With r2SCAN, we obtain for YPdZn intermetallic (C2/m, No. 12) a Vzz(Y) of -0.60 ×10²¹ V/m², a quadrupole asymmetry parameter for yttrium of 0.94, a Vzz(Pd) of 10.8 ×10²¹ V/m², a quadrupole asymmetry parameter for palladium of 0.18, a magnitude of the Pd quadrupole coupling constant of 172 MHz and a highest ν_NQR(Pd) of 51.3 MHz.